{"formula": "Nb2Te6I", "sg": "P21/c", "xc": "r2SCAN+rVV10", "electron occupation of the 4d subshell per niobium atom": 4.3, "VBM-referenced center of mass of the occupied Nb 4d partial DOS [eV]": -2.29, "electron occupation of the 5s subshell per tellurium atom": 1.8, "VBM-referenced center of mass of the occupied Te 5s partial DOS [eV]": -11.11, "electron occupation of the 5p subshell per tellurium atom": 4.1, "VBM-referenced center of mass of the occupied Te 5p partial DOS [eV]": -2.82}
{"formula": "ClCsFe₃Na₂O₁₄P₄", "sg": "C2/c, monoclinic", "xc": "r2SCAN+U", "electron occupation of the 2p subshell per oxygen atom": 5.1, "VBM-referenced center of mass of the occupied O 2p partial DOS [eV]": -4.44, "electron occupation of the 3p subshell per chlorine atom": 5.7, "VBM-referenced center of mass of the occupied Cl 3p partial DOS [eV]": -3.05}
{"formula": "Pt₂Ag₅ intermetallic", "sg": "C2/m, monoclinic", "xc": "DFT (r2SCAN)", "electron occupation of the 5d subshell per platinum atom": 9.3, "normalized first moment of the occupied Pt 5d projected density of states about EF [eV]": -2.37, "electron occupation of the 4d subshell per silver atom": 9.9, "normalized first moment of the occupied Ag 4d projected density of states about EF [eV]": -4.57}
{"formula": "Ba₃Ge₂NiO₈", "sg": "P3̄m1, trigonal", "xc": "r2SCAN+U", "electron occupation of the 4p subshell per germanium atom": 1.0, "VBM-referenced center of mass of the occupied Ge 4p partial DOS [eV]": -3.26, "electron occupation of the 2p subshell per oxygen atom": 5.2, "VBM-referenced center of mass of the occupied O 2p partial DOS [eV]": -1.57}
{"formula": "LaFe₆Sn₆ intermetallic", "sg": "P6/mmm, hexagonal", "xc": "DFT (r2SCAN)", "electron occupation of the 5s subshell per tin atom": 1.4, "normalized first moment of the occupied Sn 5s projected density of states about EF [eV]": -7.78, "electron occupation of the 5p subshell per tin atom": 2.9, "normalized first moment of the occupied Sn 5p projected density of states about EF [eV]": -3.53}
{"formula": "BrLaO₄W", "sg": "C2/m, monoclinic", "xc": "DFT (r2SCAN)", "electron occupation of the 2p subshell per oxygen atom": 4.7, "VBM-referenced center of mass of the occupied O 2p partial DOS [eV]": -3.57, "electron occupation of the 4p subshell per bromine atom": 5.4, "VBM-referenced center of mass of the occupied Br 4p partial DOS [eV]": -1.09}
{"formula": "EuZn2Sn2", "sg": "P4/nmm", "xc": "DFT (r2SCAN)", "electron occupation of the 5s subshell per tin atom": 1.5, "normalized first moment of the occupied Sn 5s projected density of states about EF [eV]": -7.77, "electron occupation of the 5p subshell per tin atom": 3.4, "normalized first moment of the occupied Sn 5p projected density of states about EF [eV]": -3.09}
{"formula": "FeN2", "sg": "Pnnm", "xc": "DFT (r2SCAN)", "electron occupation of the 3d subshell per iron atom": 6.2, "normalized first moment of the occupied Fe 3d projected density of states about EF [eV]": -3.02, "electron occupation of the 2p subshell per nitrogen atom": 3.5, "normalized first moment of the occupied N 2p projected density of states about EF [eV]": -5.67}
{"formula": "C₅HN₉O₄", "sg": "P2₁/c, monoclinic", "xc": "r2SCAN+rVV10", "electron occupation of the 2p subshell per nitrogen atom": 2.8, "VBM-referenced center of mass of the occupied N 2p partial DOS [eV]": -5.35}
{"formula": "La₄ZnAl₃ intermetallic", "sg": "R3̄m, rhombohedral", "xc": "DFT (r2SCAN)", "electron occupation of the 3p subshell per aluminum atom": 2.0, "normalized first moment of the occupied Al 3p projected density of states about EF [eV]": -1.36}
{"formula": "palladium sulfide (Pd₃S₄)", "sg": "Fd3̄m, cubic", "xc": "DFT (r2SCAN)", "electron occupation of the 4d subshell per palladium atom": 8.7, "normalized first moment of the occupied Pd 4d projected density of states about EF [eV]": -3.92, "electron occupation of the 3p subshell per sulfur atom": 4.4, "normalized first moment of the occupied S 3p projected density of states about EF [eV]": -4.30}
{"formula": "thallium silver indium fluoride (Tl₂AgInF₆)", "sg": "Fm3̄m, cubic", "xc": "DFT (r2SCAN)", "electron occupation of the 6s subshell per thallium atom": 1.9, "VBM-referenced center of mass of the occupied Tl 6s partial DOS [eV]": -3.83, "electron occupation of the 6p subshell per thallium atom": 0.4, "VBM-referenced center of mass of the occupied Tl 6p partial DOS [eV]": -4.26, "electron occupation of the 4d subshell per silver atom": 9.9, "VBM-referenced center of mass of the occupied Ag 4d partial DOS [eV]": -0.87}
{"formula": "CuNdOSe", "sg": "P4/nmm, tetragonal", "xc": "DFT (r2SCAN)", "electron occupation of the 5d subshell per neodymium atom": 1.4, "VBM-referenced center of mass of the occupied Nd 5d partial DOS [eV]": -4.15, "electron occupation of the 3d subshell per copper atom": 9.8, "VBM-referenced center of mass of the occupied Cu 3d partial DOS [eV]": -2.08, "electron occupation of the 2p subshell per oxygen atom": 4.8, "VBM-referenced center of mass of the occupied O 2p partial DOS [eV]": -3.73}
{"formula": "BiIO₃Te", "sg": "P2₁/c, monoclinic", "xc": "r2SCAN+rVV10", "electron occupation of the 6s subshell per bismuth atom": 1.9, "VBM-referenced center of mass of the occupied Bi 6s partial DOS [eV]": -8.87, "electron occupation of the 6p subshell per bismuth atom": 1.5, "VBM-referenced center of mass of the occupied Bi 6p partial DOS [eV]": -4.13, "electron occupation of the 5s subshell per tellurium atom": 1.4, "VBM-referenced center of mass of the occupied Te 5s partial DOS [eV]": -8.84}
{"formula": "Fe7ZnAl4", "sg": "P-3m1", "xc": "DFT (r2SCAN)", "electron occupation of the 3d subshell per iron atom": 6.8, "normalized first moment of the occupied Fe 3d projected density of states about EF [eV]": -2.63, "electron occupation of the 3d subshell per zinc atom": 9.9, "normalized first moment of the occupied Zn 3d projected density of states about EF [eV]": -7.76, "electron occupation of the 3p subshell per aluminum atom": 2.7, "normalized first moment of the occupied Al 3p projected density of states about EF [eV]": -3.97}
{"formula": "thallium bismuth vanadium chloride (TlBiVCl₆)", "sg": "P3̄1c, trigonal", "xc": "r2SCAN+U+rVV10", "electron occupation of the 3d subshell per vanadium atom": 3.6, "VBM-referenced center of mass of the occupied V 3d partial DOS [eV]": -0.90, "electron occupation of the 3p subshell per chlorine atom": 5.5, "VBM-referenced center of mass of the occupied Cl 3p partial DOS [eV]": -3.58}
{"formula": "manganese platinum chromium oxide (MnPtCr₂O₈)", "sg": "Cmmm, orthorhombic", "xc": "r2SCAN+U", "electron occupation of the 2p subshell per oxygen atom": 4.9, "normalized first moment of the occupied O 2p projected density of states about EF [eV]": -4.01}
{"formula": "GdMn₄Al₈ intermetallic", "sg": "I4/mmm, tetragonal", "xc": "DFT (r2SCAN)", "electron occupation of the 5d subshell per gadolinium atom": 2.5, "normalized first moment of the occupied Gd 5d projected density of states about EF [eV]": -2.37, "electron occupation of the 4f subshell per gadolinium atom": 7.0, "normalized first moment of the occupied Gd 4f projected density of states about EF [eV]": -5.06, "electron occupation of the 3d subshell per manganese atom": 5.8, "normalized first moment of the occupied Mn 3d projected density of states about EF [eV]": -2.35}
{"formula": "IrPt₄Cu₃ intermetallic", "sg": "I4/mmm, tetragonal", "xc": "DFT (r2SCAN)", "electron occupation of the 5d subshell per iridium atom": 8.0, "normalized first moment of the occupied Ir 5d projected density of states about EF [eV]": -3.11, "electron occupation of the 5d subshell per platinum atom": 9.0, "normalized first moment of the occupied Pt 5d projected density of states about EF [eV]": -3.51, "electron occupation of the 3d subshell per copper atom": 9.7, "normalized first moment of the occupied Cu 3d projected density of states about EF [eV]": -2.41}
{"formula": "manganese nickel gold nitride (Mn₂NiAuN)", "sg": "P4/mmm, tetragonal", "xc": "DFT (r2SCAN)", "electron occupation of the 3d subshell per manganese atom": 5.5, "normalized first moment of the occupied Mn 3d projected density of states about EF [eV]": -3.42, "electron occupation of the 3d subshell per nickel atom": 8.8, "normalized first moment of the occupied Ni 3d projected density of states about EF [eV]": -1.87, "electron occupation of the 5d subshell per gold atom": 9.7, "normalized first moment of the occupied Au 5d projected density of states about EF [eV]": -5.22}
{"formula": "B₂Ni₅O₁₀Zr", "sg": "Pmc2₁, orthorhombic", "xc": "r2SCAN+U", "electron occupation of the 2p subshell per oxygen atom": 5.1, "VBM-referenced center of mass of the occupied O 2p partial DOS [eV]": -4.62}
{"formula": "palladium telluride (PdTe)", "sg": "Fm3̄m, cubic", "xc": "DFT (r2SCAN)", "electron occupation of the 4d subshell per palladium atom": 9.3, "normalized first moment of the occupied Pd 4d projected density of states about EF [eV]": -2.93, "electron occupation of the 5s subshell per tellurium atom": 1.8, "normalized first moment of the occupied Te 5s projected density of states about EF [eV]": -11.75, "electron occupation of the 5p subshell per tellurium atom": 4.1, "normalized first moment of the occupied Te 5p projected density of states about EF [eV]": -3.60}
{"formula": "PrNi5", "sg": "P6/mmm", "xc": "DFT (r2SCAN)", "electron occupation of the 5d subshell per praseodymium atom": 2.5, "normalized first moment of the occupied Pr 5d projected density of states about EF [eV]": -2.86, "electron occupation of the 3d subshell per nickel atom": 8.8, "normalized first moment of the occupied Ni 3d projected density of states about EF [eV]": -1.91}
{"formula": "yttrium copper gold germanide (Y₂Cu₃AuGe₄)", "sg": "P4̄m2, tetragonal", "xc": "DFT (r2SCAN)", "electron occupation of the 4d subshell per yttrium atom": 2.2, "normalized first moment of the occupied Y 4d projected density of states about EF [eV]": -2.79, "electron occupation of the 3d subshell per copper atom": 9.7, "normalized first moment of the occupied Cu 3d projected density of states about EF [eV]": -3.69, "electron occupation of the 5d subshell per gold atom": 9.6, "normalized first moment of the occupied Au 5d projected density of states about EF [eV]": -5.60}